r2SCAN+rVV10 gives HgSn₃SbAs [P2₁/m] a PDOS(EF) of arsenic 4p orbitals per eV per atom of As of 0.17.